Computed values

compound; space group; theory; calculated band gap E_g [eV]
ordered SrTe0.2Se0.8; R-3m, No. 166; HSE06 hybrid DFT; 2.49
Bi2AuPtLa2; P-3m1, No. 164; HSE06 hybrid DFT; 0.00
Bi2AgO6; C2/m, No. 12; HSE06 hybrid DFT; 1.09
VAg6Cl8; Fm-3m, No. 225; HSE06 hybrid DFT; 2.22